Simulation summary

r²SCAN+rVV10 predicts that the band of the umbrella of CH3 bonded to N (mixed with the antisymmetric deformation of CH3 bonded to N; 6 modes per cell) at the reacting site after the step Ge-H* + Hf(NMe2)4 → Ge-Hf(NMe2)3* + HNMe2 on hydrogen-terminated germanium (111) with one hydrogen atom on every surface atom (cell area 1.2 nm²) (remark: not checked against measurements; the product may have lower forms) has an integrated IR absorption intensity per cell, polarised along the surface normal of 6.0 km/mol.

rev-vdW-DF2 predicts that the band of the symmetric C-H stretch of CH3 bonded to C (mixed with the symmetric C-H stretch of CH2 bonded to C and N; 2 modes per cell) at the reacting site after the step O-H* + SiMe3(NEt2) → O-SiMe2(NEt2)* + CH4 on α-cristobalite SiO2(101) with 4.9 single silanols per nm² (1.6 nm² cell) (remark: not checked against measurements; the product may have lower forms) has an integrated IR absorption intensity per cell, polarised along the surface normal of 12 km/mol.

r²SCAN+rVV10 gives the band of the rock of SiH3 bonded to O (2 modes per cell) at the reacting site before the step O-H* + O-SiH3* → (O)2SiH2* + H2 (earlier: SiH3(NiPr2) binds at O-H and loses NiPr2 as HNiPr2) on a-InGaZnO4 terminated by OH at an areal density of 6.9 nm⁻² (cell area 1.2 nm²) (remark: not checked against measurements; one small patch, and a learned potential made the glass) an integrated IR absorption intensity per cell, polarised along the surface normal of 31 km/mol.

GGA-PBEsol gives the band of the bend of IrH bonded to 9 Ir (the lower in wavenumber of 2 such; one mode per cell) at the reacting site before the step Br* + H* → HBr (earlier: HBr dissociates at a bond to H) on clean Ir(111) (cell area 1.0 nm²) (remark: not checked against measurements) an integrated IR absorption intensity per cell, polarised along the surface normal of 0.0 km/mol.

rev-vdW-DF2 gives the band of the N-H stretch of weakly hydrogen-bonded NH bonded to three Al (the lower in wavenumber of 2 such; one mode per cell) at the reacting site after the step O-H* + MoO2Cl2 → O-MoO2Cl* + HCl on (OH + H)/AlN(10-10) at full coverage (one OH atop each surface Al, one H atop each surface N) (cell area 0.9 nm²) (remark: not checked against measurements; the product may have lower forms) an integrated IR absorption intensity per cell, polarised along the surface normal of 28 km/mol.

GGA-PBEsol gives the band of the O-H stretch of hydrogen-bonded OH bonded to three Al (the 3rd highest in wavenumber of 3 such; one mode per cell) at the reacting site after the step O-H* + SiMe3(NMe2) → O-SiMe3* + HNMe2 on hydroxylated α-Al2O3(1-102), with 4.1 terminal OH and 4.1 bridging OH per nm² (1.2 nm² cell) (remark: not checked against measurements; the product may have lower forms; rough, from few k-points) an IR intensity per cell summed over both in-plane directions of 2000 km/mol.

GGA-PBEsol predicts that the band of the Si-H stretch of SiH bonded to three Ru (one mode per cell) at the reacting site before the step SiH3* → SiH2* + H* (earlier: SiH4 dissociates at its bond to H) on clean Ru(0001) (cell area 1.0 nm²) (remark: not checked against measurements; other bonds also changed, which the equation doesn't show) has an integrated IR absorption intensity per cell, polarised along the surface normal of 24 km/mol.

GGA-PBEsol gives the band of the Si-C stretch of CH3 bonded to Si (mixed with the symmetric Si-N stretch of NH bonded to two Si; one mode per cell) at the reacting site after the step N-H* + SiMe3Cl → N-SiMe3* + HCl on β-Si3N4(0001) covered with NH2 (6.0 nm⁻²) and NH (6.0 nm⁻²) (cell area 1.5 nm²) (remark: not checked against measurements; the product may have lower forms; less sure, as it couples to atoms that were held; rough, from few k-points) an IR intensity per cell summed over both in-plane directions of 74 km/mol.

GGA-PBEsol gives the band of the Si-H stretch of SiH bonded to three Si (one mode per cell) at the reacting site after the step PH3(g) → PH2* + H* (at the two atoms of one dimer (bare Si and bare Si)) on clean Si0.75Ge0.25(001) (2 × 1) (cell area 2.4 nm²) (remark: not checked against measurements; the product may have lower forms; rough, from few k-points) an IR intensity per cell summed over both in-plane directions of 17 km/mol.

rev-vdW-DF2 gives the band of the Si-H stretch of SiH bonded to three Si (5 modes per cell) at the reacting site before the step Si-H* + Ir(acac)3 → Si-Ir(acac)2* + Hacac on Si(100)-(2×1), with one H on each dimer atom (1.2 nm² cell) (remark: not checked against measurements) an integrated IR absorption intensity per cell, polarised along the surface normal of 86 km/mol.

GGA-PBEsol gives the band of the O-H stretch of hydrogen-bonded OH bonded to two Hf (one mode per cell) at the reacting site after the step N-H* + SiMe3(NMe2) → N-SiMe3* + HNMe2 on monoclinic HfO2(001) after amination, bearing bridging NH2 at 3.8 nm⁻² and bridging OH at 3.8 nm⁻² (cell area 1.1 nm²) (remark: not checked against measurements; the product may have lower forms) an integrated IR absorption intensity per cell, polarised along the surface normal of 4.5 km/mol.